First-principles data

* polar o-phase (Pca21) Hf0.5Zr0.5O2 (010) film with 2 layers of metal ions and vacuum on both sides, polar axis c, Hf and Zr in alternate planes, in-plane lattice relaxed, with areas as cut, bare: one-shot HSE06 on r2SCAN+rVV10 orbitals and geometries (remark: not checked against measurements; the film left that phase as it relaxed, and what it became depends on the search) surface excess energy per unit area relative to the parent crystal, averaged over both sides 1.545 J/m2, relative energy with the bulk monoclinic (P21/c) phase set to zero 1347.1 meV per cation
* polar o-phase (Pca21) ZrO2 (011) film with 8 layers of metal ions and vacuum on both sides, polar c axis, +3% in-plane biaxial strain, unpassivated, face labels refer to the polarization before relaxation: LDA on r2SCAN+rVV10 geometries (remark: not checked against measurements; the film left that phase as it relaxed, and what it became depends on the search) slab excess energy over the equally strained bulk, divided by the combined area of both faces 1.420 J/m2, formation energy from unstrained monoclinic (P21/c) bulk 590.0 meV per cation, vacuum level (VL) offset of the +P face with respect to the −P face 0.00 eV
* a free-standing (111) film of 5 cation layers cut from polar orthorhombic (Pca21) HfO2, polar axis c, with 2 H2O taken up on each face per 45 Å² cell: LDA on r2SCAN+rVV10 geometries (remark: not checked against measurements; includes the effect of the field from its faces' net charge) surface excess energy per unit area relative to the parent crystal and gaseous H2O at 0 K, averaged over both sides 0.398 J/m2, formation energy relative to monoclinic P21/c bulk and gas-phase H2O at 0 K 160.2 meV per cation
* freestanding TiO2 thin film with (001) surfaces and 2 cation layers derived from the orthorhombic α-PbO2-type structure (Pbcn), bare slab, Miller indices for a 4.5 × 5.5 × 4.9 Å cell: r2SCAN on r2SCAN+rVV10 geometries (remark: not checked against measurements; the film left that phase as it relaxed, and what it became depends on the search) surface excess energy per unit area relative to the parent crystal, averaged over both sides 1.130 J/m2, magnitude of the vacuum potential step across the slab 0.00 eV